We ran r2SCAN+rVV10 with HSE06 band edges on Sb vacancy in Al2SbAs (P-4m2) (in the growth that favours it most) (remark: further charges may be stable) and found that its defect formation energy at mid-gap is 2.62 eV.